r²SCAN run on am-InGaZnO₄, O atom (bonded to 2 In, 1 Ga and 1 Zn; 3.13 Å from the defect) at an O vacancy holding one H (charge +1; as H on metal; the missing O was bonded to 2 In and 1 Zn; nearest metals In at 2.0 Å, In at 2.2 Å, Zn at 2.6 Å, Ga at 3.4 Å and Ga at 3.6 Å) (remark: such values missed their lab check; a learned potential made the glass; includes a lasting rearrangement of the glass; the sign means little, as η is near 1) finished: quadrupole coupling C_Q of ¹⁷O = 3.15 MHz, field-gradient asymmetry η = 0.91